We ran PBEsol on r2SCAN+rVV10 geometries on a freestanding (100)-oriented nonpolar Pbcn HfO2 thin film with a thickness of 6 cation layers (orientation referred to a 4.9 Å × 5.7 Å × 5.2 Å cell, in-plane strain ε_xx = ε_yy = -1.5%, uncovered faces) (remark: not checked against measurements; it may have no barrier to the lower form; only metastable) and found that its surface formation energy (mean of both faces, relative to the equally strained crystal) is 2.06 J m-2, its energy with respect to strain-free monoclinic bulk (P21/c) is 759.2 meV per cation and its absolute value of the vacuum-level discontinuity across the film is 0.00 eV.

We ran LDA on r2SCAN+rVV10 geometries on an antipolar o-Hf0.5Zr0.5O2 (010) film (Pbca, freestanding, 4 cation layers thick) (Miller indices referred to a 10.0 × 5.2 × 5.1 Å cell, alternating Hf and Zr planes, clean surface) (remark: not checked against measurements; it may have no barrier to the lower form; only metastable) and found that its surface formation energy (mean of both faces) is 1.87 J m-2, its total energy relative to the bulk m-phase (P21/c) is 767.7 meV per cation and its absolute value of the vacuum-level discontinuity across the film is 0.00 eV.

We ran one-shot HSE06 on r2SCAN+rVV10 orbitals and geometries on a free-standing (100) film of 6 cation layers cut from antipolar orthorhombic (Pbca) ZrO2 (indexed on a 10.1 × 5.3 × 5.1 Å cell, at -3% biaxial strain, bare) (remark: not checked against measurements; it may have no barrier to the lower form; only metastable) and found that its surface formation energy (mean of both faces, relative to the equally strained crystal) is 1.76 J m-2 and its energy with respect to strain-free monoclinic bulk (P21/c) is 589.9 meV per cation.

We ran RPBE on rescaled PBEsol geometries on a (243) slab of titanium(III) nitride (TiN) (Fm-3m) (Ti-terminated (111) terraces with unreconstructed steps, runner-up edge termination in PBEsol at μ halfway between the pure-element limits, least-coordinated atom Ti with 2 neighbours, stoichiometric) (remark: not checked against measurements) and found that its surface formation energy (chemical potentials midway between the pure elements' limits) is 3.18 J m-2.